Calculated properties

crystal; space group; system; functional; remark; electron band mass [mₑ]; lab value
monoclinic Sn6H18F2N2Pd; C2/m; -; rVV10; -; 0.79; -
rhombohedral NaNCO; R3m; -2.4% equibiaxial strain in (0001); TASK; -; 0.66; -
trigonal CdS; P3m1; cell parameters taken from HgS; r2SCAN+rVV10; -; 0.15; unstrained CdS (P63mc): electron mass = 0.2 m_e (300 K)
CaHfN2O8; P-3; -; AK13; doubtful; 3.30; -
hexagonal LiO; P63/mmc; -; AM05; -; 0.91; -
Cu2HgTiS4; I-42m; +1.5% uniaxial strain along [100]; hybrid DFT (HSE06); -; 0.65; -
orthorhombic In6S2OSe6; Imm2; -; DFT (r2SCAN); -; 0.19; -
rhombohedral LiCa2AgCl6; R3; at 1.5 GPa; N12; -; 0.57; -
cubic RbVN2; Fd-3m; -; DFT (r2SCAN); -; 0.26; -
orthorhombic Sc2S2Se; Immm; sheared by +4.5% between the [001] and [100] axes; WC; -; 0.46; -
MgZn3Se4; P-43m; on the lattice of MgZn3Po4; r2SCAN+SOC; -; 0.09; -
monoclinic BaYLiTe3; P21/m; -; DFT-LDA; -; 0.40; -
trigonal BeCd5Se6; P3m1; -; DFT (r2SCAN); -; 0.12; -
trigonal Ca3Mg2Cu2As4; P-3m1; -; optB88-vdW; -; 0.40; -
cubic Sc2Ni2O7; Fd-3m; -; MGGAC; -; 0.85; -
rhombohedral Mg2YSbO6; R3; sheared by +1.2% between the [0001] and [1-100] axes; hybrid DFT (HSE06); -; 0.43; -
triclinic C10H12P2O8S2; P-1; -; rVV10; doubtful; 2.57; -
monoclinic Mg3Zn4Te7; Cm; -; DFT (r2SCAN); -; 0.15; -
trigonal YbBr2; P-3m1; -; HSE06+D3; -; 0.32; -
monoclinic C34H16; P21/c; -1.5% equibiaxial strain in (001); SCAN+rVV10; -; 1.28; -
monoclinic ordered Mg0.25Cd0.75Se0.25Te0.75; Cm; -; HLE17; -; 0.16; -
monoclinic TlNbOBr4; C2; +0.8% equibiaxial strain in (010); r2SCAN+rVV10; doubtful: the k-points may have missed a band edge, or a crossing of bands; 0.93; -
rhombohedral LaTlSeTe; R3m; -; DFT (PBEsol); -; 0.92; -
scheelite-type LuVO4; I41/a; sheared by +1.5% between the [001] and [100] axes; DFT (PBEsol); doubtful: the differences between the cells may be largely numerical noise or rounding; 2.07; -